Q: What does PBEsol ΔSCF give for Ca(PF6)Cl (P-1)?
A: The Stokes shift of the Ce³⁺ emission is 0.13 eV.

Task: estimate the PBEsol ΔSCF result for LuYF6 (P-6).
Answer: Stokes shift of the Ce³⁺ emission 0.67 eV